Computed values

Pb7Bi4Se13 (C2/m), +1% uniaxial strain along [100] by PET-OMAD-S (machine-learned potential) => energy relative to the unstrained cell 0.293 meV/atom, uniaxial stress, positive in tension 0.323 GPa
Sn4Se3S (Pm-3m), +1.2% biaxial strain in the (111) plane by GGA-PBE (remark: doubtful) => energy relative to the unstrained cell 1.838 meV/atom
monoclinic LaAsTe3 (P2_1/m, monoclinic), +1.5% uniaxial strain parallel to [100] by MACE-MPA-0 (machine-learned potential) (remark: doubtful: it relaxed to a cell whose proportions differ from the given one's by over 8%) => energy relative to the unstrained cell 1.430 meV/atom, uniaxial stress, positive in tension 0.969 GPa
CuAu-I-type Ga2AsSb, +1.5% uniaxial strain parallel to [001] by PBE+D3(BJ) => energy relative to the unstrained cell 1.206 meV/atom, uniaxial stress, positive in tension 1.003 GPa
rhombohedral InAuSeTe (R3m, rhombohedral), +2.4% uniaxial strain parallel to [0001] by MACE-MPA-0 (machine-learned potential) => energy relative to the unstrained cell 1.443 meV/atom, uniaxial stress, positive in tension 0.569 GPa
rhombohedral Ga4Br7 (R-3m, rhombohedral), +1.5% (0001) biaxial strain by PET-MAD-S 1.6 (machine-learned potential) => energy relative to the unstrained cell 1.505 meV/atom, mean in-plane stress, positive in tension 0.468 GPa
monoclinic MoWO6 (P2_1, monoclinic), -2% (001) biaxial strain by GGA-PBEsol => energy relative to the unstrained cell 3.357 meV/atom, mean in-plane stress, positive in tension -1.568 GPa
trigonal Al3SbAs2 (P3m1, trigonal), under +4.5% shear between [11-20] and [1-100] by PET-OMat-S (machine-learned potential) => energy relative to the unstrained cell 6.082 meV/atom, shear stress 1.678 GPa
GeSiO4 (I-4), +2.25% biaxial strain in the (001) plane, other dimensions held by PET-MAD-S 1.6 (machine-learned potential) => energy relative to the unstrained cell 2.602 meV/atom, mean in-plane stress, positive in tension 1.217 GPa
monoclinic Sn2GeSi3N8 (Pm, monoclinic), -3.6% uniaxial strain parallel to [001] by SevenNet-0 (machine-learned potential) => energy relative to the unstrained cell 7.140 meV/atom, uniaxial stress, positive in tension -4.460 GPa
orthorhombic ZnGeN2 (Pna21), +2.4% biaxial strain in the (001) plane, other dimensions held by CHGNet 0.3.0+D3(BJ) (machine-learned potential) => energy relative to the unstrained cell 14.39 meV/atom, mean in-plane stress, positive in tension 7.876 GPa
cubic CsHgCl3 (Pm-3m), -1.5% uniaxial strain along [110] by PBEsol+D3 => energy relative to the unstrained cell 0.808 meV/atom, uniaxial stress, positive in tension -0.593 GPa